monoclinic zirconia, (F_O + F_O) complex, charge +1, spin 1/2, on the O site with 3 Zr at a mean 2.09 Å and the O site with 3 Zr at a mean 2.09 Å, about C1 symmetry, nucleus: Zr with 7 O at 2.07 to 2.30 Å, 3.33 Å from the atom with the most spin
functional: PBEsol on HSE06 geometries
remark: hardly checked against measurements for such a metal; the orbital term is left out, and may be large; the isotropic part lacks core polarization
Zr-91 spin-dipolar hyperfine constant A_dip (A∥ = A_iso + 2A_dip): -1.81 MHz

HZO (space group No. 7), (Al_Hf + W_Hf) complex, polar orthorhombic phase, Hf and Zr in alternate (001) planes, charge -2, spin 3/2, about C1 symmetry, nucleus: Zr with 7 O at 2.05 to 2.29 Å, 3.42 Å from the atom with the most spin
functional: DD-PBE0 on HSE06 geometries
remark: hardly checked against measurements for such a metal; the isotropic part lacks core polarization
Zr-91 spin-dipolar hyperfine constant A_dip (A∥ = A_iso + 2A_dip): -0.31 MHz